Formula, Case, Theory, Remark, Result
Si/Ti-terminated C54-TiSi2(131) with one Si atom 2.8 Å below the surface replaced by Ag, cell edges a₀ < b₀ < c₀, BEEF-vdW on rescaled rev-vdW-DF2 geometries, the same calculation in rev-vdW-DF2 missed its lab check on pure metals, "ΔE_sub (Ag from Ag(s), Si to Si(s)) 2.29 eV; segregation energy E_seg with respect to the same type of site at a depth of 4.6 Å (negative if this site is favoured) -0.19 eV"
gaseous TeCl(OSiMe3)⁻, "doublet, anion of: chloro(trimethylsiloxo)tellurium", ωB97X-D3(BJ), -, energy of zero-point vibrations 3.141 eV